GaAs(100)-(2×2), ending in As-S pairs, recoil ejection of As from the surface, kick along the outward normal to the As atom, which has 2 As-Ga and 1 As-S bonds to the surface and is outermost, 1.28 nm² cell at 0 K / HSE06 on r2SCAN geometries (remark: not checked against measurements) / unrelaxed removal energy of neutral As (all atoms fixed): 5.08 eV